Computed values

When ordered MgS0.5Se0.5 (space group F-43m) is calculated with r2SCAN meta-GGA, the volume is 24.3 Å³ per atom.
We ran GGA-PBE on Hf2Zr3MoN6 (space group Cm) (-2.25% biaxial strain in the (100) plane) and found that its volume is 11.3 Å³ per atom.
We ran GGA-PBEsol on intermetallic CuIn (space group R-3m) and found that its volume is 17.4 Å³ per atom.
When lead tin fluoride (PbSnF4) (space group C222_1) (-1% biaxial strain parallel to (010)) is calculated with GGA-PBEsol, the volume is 17.2 Å³ per atom.
When SnGeSeTe (space group R3m) (-0.5% biaxial strain parallel to (11-20)) is calculated with PET-OMat-S (machine-learned potential), the volume is 28.3 Å³ per atom.
When Si5C3Ge2 (space group I-4m2) (+0.8% biaxial strain parallel to (001)) is calculated with SevenNet-l3i5 (machine-learned potential) (remark: doubtful: it relaxed to a cell whose proportions differ from the given one's by over 8%), the volume is 14.4 Å³ per atom.
We ran PBE+D3 on silver zinc gallium oxide (AgZn2GaO4) (space group P2/m) (at 2 GPa) and found that its volume is 11.3 Å³ per atom.
When SnGeS3Se (space group Ima2) is calculated with GGA-PBEsol, the volume is 22.0 Å³ per atom.